{"compound": "orthorhombic NiRh₂Ta₂", "space_group": "Cmc2₁, #36", "method": "r2SCAN", "ΔEf [eV/atom]": -0.4}
{"compound": "cubic FeNiTi₄", "space_group": "F-43m, #216", "method": "r2SCAN", "Ti-3d N(EF) per eV per Ti atom": 0.56, "Fe-3d N(EF) per eV per Fe atom": 0.37, "Ni-3d N(EF) per eV per Ni atom": 0.19}